Computed values

formula & space group & system & method & remark & defect formation enthalpy ΔH$_{f}$ [eV] \\
\hline
Mo$_{2}$Nb$_{2}$Se$_{5}$Te$_{3}$ & Pm, No. 6 & neutral Mo vacancy defect (site 1 of 2), 24-atom simulation cell, with respect to the elemental phases & r²SCAN+rVV10 & doubtful: it includes the strain energy of another functional's geometry & 3.77 \\
Sn$_{3}$TiO$_{8}$ & C222, No. 21 & neutral Ti antisite on the Sn site (site 1 of 2), 36-atom simulation cell, with respect to the elemental phases & DFT (LDA) & doubtful: it includes the strain energy of another functional's geometry & -4.10 \\
L12 InAg$_{3}$ & - & neutral Ag vacancy defect, 32-site supercell, μ_In at the In-rich limit & MACE-MPA-0 (machine-learned potential) & - & 0.46 \\
RuBiO$_{3}$ & R3c, No. 161 & neutral Ru antisite on the Bi site, 30-atom simulation cell, with respect to the elemental phases & PET-OMAD-S (machine-learned potential) & - & 2.17 \\
ScNbC2 & R-3m & neutral C vacancy, under -0.5% of biaxial strain in the (0001) plane ({111} on the underlying cubic axes), 28-atom cell, from the pure elements & DFT-PBE & - & 0.42 \\
AlGaIn3Sb5 & R3m & neutral gallium antisite on the antimony site (site 4 of 5), 40-atom simulation cell, with respect to the elemental phases & PBE+D3(BJ) & doubtful: it includes the strain energy of another functional's geometry & 1.25 \\
Fe$_{3}$Al (triiron aluminide) & Fm-3m, No. 225 & neutral Fe vacancy defect (next to 4 Al and 4 Fe), 32-site supercell, μ_Al at the Al-rich limit & MACE-MPA-0 (machine-learned potential) & - & 0.89 \\
zinc-blende GaAs & F-43m & neutral As-on-Ga antisite, 32-atom cell, Ga-rich & DFT (LDA) & - & 2.83 \\
GeSi$_{2}$ & Pm, No. 6 & neutral Si vacancy defect (site 6 of 8), 24-site supercell, μ_Si at the Si-rich limit & DFT-PBE & - & 2.53 \\
ordered Sn$_{0.5}$Ge$_{0.5}$ & P3m1, No. 156 & neutral Cu interstitial defect, 24-site supercell, μ_Ge at the Ge-rich limit & DFT (LDA) & - & 1.56 \\
ordered Ba$_{0.5}$Sr$_{0.5}$Al$_{4}$ & C2/m, No. 12 & neutral Al vacancy defect (site 3 of 3), 30-atom simulation cell, with respect to the elemental phases & DFT-PBE & - & 1.21 \\
HfTe2 & P-3m1 & neutral Hf vacancy, 27-atom cell, Hf-rich & DFT-PBE & doubtful: it includes the strain energy of another functional's geometry & 3.81 \\
PbSi$_{4}$C$_{5}$ & I-4, No. 82 & neutral C vacancy defect (4-fold site), 30-atom simulation cell, with respect to the elemental phases & DFT-PBE & doubtful: it includes the strain energy of another functional's geometry & 4.61 \\
InGaAl2N4 & Pm & neutral Al vacancy (site 2 of 2), 32-atom cell, from the pure elements & DFT-PBEsol & - & 9.06 \\
ordered W$_{0.25}$Mo$_{0.75}$Te$_{2}$ & Imm2, No. 44 & neutral W antisite on the Mo site (site 2 of 2), 24-atom simulation cell, with respect to the elemental phases & rVV10 & - & 0.63 \\
ZrTi2H3 & Ama2 & neutral Ti vacancy (site 1 of 2), 24-atom cell, from the pure elements & DFT-PBE & - & 2.34 \\
SnSi$_{5}$Ge$_{6}$ & Cm, No. 8 & neutral Sn antisite on the Ge site (site 5 of 6), 36-atom simulation cell, with respect to the elemental phases & DFT-PBEsol & - & 0.29 \\
Ge2BiSb3Te8 & Pm & neutral Te vacancy (site 8 of 8), 28-atom cell, from the pure elements & MACE-MPA-0 (machine-learned potential) & doubtful: it includes the strain energy of another functional's geometry & 1.31 \\
B$_{2}$NP & R3m, No. 160 & neutral B antisite on the N site, 28-atom simulation cell, with respect to the elemental phases & PET-OMat-S (machine-learned potential) & - & 2.36 \\
B6P & R-3m & neutral B vacancy (next to 6 B), 28-atom cell, P-rich & MS2 & doubtful: it includes the strain energy of another functional's geometry & 4.87 \\
ordered Sn$_{0.2}$Si$_{0.8}$C & Cm, No. 8 & neutral C vacancy defect (site 4 of 5), 30-atom simulation cell, with respect to the elemental phases & DFT-PBEsol & - & 4.34 \\
AlGa$_{2}$InSb$_{4}$ & R3m, No. 160 & neutral native Al interstitial, 32-atom simulation cell, with respect to the elemental phases & PET-OMat-S (machine-learned potential) & - & 1.02 \\
Zr$_{4}$S$_{2}$Se$_{3}$Te$_{3}$ & P3m1, No. 156 & neutral Zr vacancy defect (site 1 of 4), 48-atom simulation cell, with respect to the elemental phases & DFT (LDA) & doubtful: it includes the strain energy of another functional's geometry & 4.45 \\
Au$_{3}$La$_{2}$Sb & Pmm2, No. 25 & neutral Au vacancy defect (next to 1 Au and 2 Sb), 24-atom supercell, +1% in-plane biaxial strain, (001)-oriented in the ordered crystal's frame, pure-element reservoirs & DFT-PBE & - & 1.14 \\